Calculated properties

amorphous SiO2/amorphous InGaZnO4 heterostructure, O atom (bonded to 1 Si at 1.64 Å and 2 In at 2.15 to 2.23 Å; 3.2 Å from the defect's centre; 0.1 Å into the amorphous InGaZnO4 from the interface) at an O vacancy with added N (charge +3; spin moment 2 μB; 0.2 Å into the amorphous InGaZnO4 from the interface) in a stack
functional: PBEsol ΔSCF on HSE06 geometries
remark: atoms' shifts narrowly missed their lab check; one small model of the interface; includes a wider rearrangement of the stack; atoms move off their sites
initial-state part of the O 1s shift (relative to the mean line inside the amorphous InGaZnO4 without the defect): 0.88 eV
final-state (screening) part of the O 1s shift (relative to the mean line inside the amorphous InGaZnO4 without the defect): 0.52 eV

gaseous ZrCl3(NMe2)⁻, doublet, anion of: trichloro(dimethylamido)zirconium
functional: ωB97X-D3(BJ)
Hirshfeld charge on the Zr atom: 0.37 e
Hirshfeld charge on each Cl atom: -0.36 e
Hirshfeld charge on the dimethylamido ligand: -0.27 e
Hirshfeld spin population on the Zr atom: 0.82
Hirshfeld spin population on each Cl atom: 0.04
Hirshfeld spin population on the dimethylamido ligand: 0.06

the gas-phase dissociative electron attachment e⁻ + Hacac → CH3C(OH)CHCO⁻ (rearranged) + CH3, parent molecule: acetylacetone (enol)
functional: r²SCAN-D4//ωB97X-D3(BJ)
remark: not checked against measurements
thermochemical threshold energy at 0 K: 0.80 eV

diamond cubic silicon in Fd-3m, carbon-hydrogen pair (C_i–H_i), q = 0, S = 1/2, approximately C1 symmetry
functional: PBEsol on HSE06 geometries
net spin on all the C atoms: 0.01 electrons
net spin on all the H atoms: 0.00 electrons
net spin on all the Si atoms: 0.99 electrons

α-cristobalite SiO2(101) surface with 4.9 single silanol groups per nm², band of the O-H stretch of weakly hydrogen-bonded OH bonded to Si (one mode per cell) at the reacting site before the step O-H* + Ru(EtCp)(dmpd) → O-Ru(EtCp)* + Hdmpd (dmpd = 2,4-dimethylpentadienyl), in-plane cell area of 1.6 nm²
functional: DFT-PBEsol
remark: not checked against measurements
infrared intensity (per cell, field normal to the surface): 15 km/mol

reaction step from Al(CH3)2* and RuF5* to Al(CH3)2F* and RuF4* on the Ru(0001) facet
functional: optB88-vdW//rev-vdW-DF2
remark: the same calculation in rev-vdW-DF2 missed its lab check; only an estimate, as no saddle converged; a reactant or product has no intact minimum; the top lies below the separated reactants or products
activation barrier from the separately adsorbed reactants: -0.27 eV

gaseous TaCl2I⁺, doublet, cation of: dichloroiodotantalum
functional: ωB97X-D3(BJ)
Hirshfeld charge on the Ta atom: 0.71 e
Hirshfeld charge on each Cl atom: 0.04 e
Hirshfeld charge on the I atom: 0.21 e
Hirshfeld spin population on the Ta atom: 1.00
Hirshfeld spin population on each Cl atom: 0.01
Hirshfeld spin population on the I atom: -0.01

amorphous multicomponent oxide with In, Ga and Zn cations in a mole ratio of 2:1:3, O atom (bonded to 1 In and 2 Zn; to 2 In and 2 Zn without the defect; 3.07 Å from the defect) at an O vacancy (charge +2; the missing O was bonded to 2 In and 2 Zn; nearest metals Zn at 2.5 Å, Zn at 2.5 Å, In at 2.5 Å, In at 3.0 Å and Zn at 3.1 Å)
functional: LAK on r²SCAN geometries
remark: such values missed their lab check; a learned potential made the glass
quadrupole coupling C_Q of ¹⁷O: 3.55 MHz

a-InGaZnO4, O atom (bonded to 1 In, 1 Ga and 2 Zn; to 1 In, 1 Ga and 1 Zn without the defect; 3.07 Å from the defect) at interstitial H (charge -1; as H on metal; nearest metals Ga at 1.7 Å, Zn at 1.7 Å, Ga at 3.0 Å, In at 3.3 Å and Ga at 3.4 Å)
functional: DFT (r2SCAN)
remark: such values missed their lab check; a learned potential made the glass; the structure isn't a minimum in HSE06; usually not the lowest form at this charge
quadrupole coupling C_Q of ¹⁷O: -3.17 MHz
field-gradient asymmetry η: 0.81

monoclinic hafnium oxide, interstitial iron atom (Fe_i), charge +1, spin 3/2, about Ci symmetry, nucleus: O with 1 Fe at 2.01 Å and 3 Hf at 2.09 to 2.18 Å, 2.01 Å from the atom with the most spin, mean of 2 alike
functional: PBEsol on HSE06 geometries
remark: the sign means little, as η is near 1
quadrupole coupling eQVzz/h of ¹⁷O: -1.62 MHz

2H-tungsten diselenide, iodine-for-selenium substitution (ISe)
functional: r²SCAN+rVV10 with HSE06 band edges
remark: this method missed its lab check
transition level above valence band (+1/0): 1.20 eV
transition level below conduction band (+1/0): 0.31 eV

amorphous multicomponent oxide with In, Ga and Zn cations in a mole ratio of 4:1:1, Ga atom (bonded to 5 O; to 4 O without the defect; 3.85 Å from the defect) at interstitial H (charge -1; as a hydroxyl; nearest metals In at 2.4 Å, Zn at 2.5 Å, In at 2.5 Å, In at 2.8 Å and In at 2.9 Å)
functional: DFT (r2SCAN)
remark: not checked against measurements; a learned potential made the glass; metals trap two of the electrons, and in HSE06 such forms are almost never as stable as charge +1; includes a lasting rearrangement of the glass; without the cell's charged background, about 0.2 eV higher per unit of positive charge; with the core hole its sign may differ
initial-state Ga 1s binding-energy shift (relative to its element's mean in the defect-free film): 0.09 eV
initial-state Ga 1s binding-energy shift (relative to the same atom without the defect): -0.06 eV